First-principles data

* hydrolysis of SiF3–OSi(OSiH3)3 (a cluster mimicking SiO2) at the Si–O bond promoted by H3PO4(aq), associative pathway, 3 additional explicit waters, etchant concentration 1 mol/L: ωB97M-V/SMD//B3LYP-D4 (remark: this method missed its lab check; a structure keeps a stray imaginary mode) electronic energy of adduct INT3 minus the sum of the electronic energies of the isolated reactants -40.5 kJ mol⁻¹
* cleavage of the Sn–O bond of the tin silicate cluster model SnF3-OSi(OH)3 by HF2⁻ in water, 3 additional explicit waters, etchant concentration 1 mol/L, via initial coordination of the entering group to the metal: ωB97M-V/SMD//B3LYP-D4 (remark: this method missed its lab check; includes the metal's uptake of water; the metal may hold too few waters; forms with a further bridge, which can be much lower, were left out) third-intermediate electronic energy relative to separated reactants, before bond cleavage with a new non-water group on the metal centre -245.5 kJ mol⁻¹, Eel(TS4, Sn–O cleavage) − Eel(separated reactants) -192.8 kJ mol⁻¹, product complex (PC) electronic energy relative to infinitely separated reactants -252.5 kJ mol⁻¹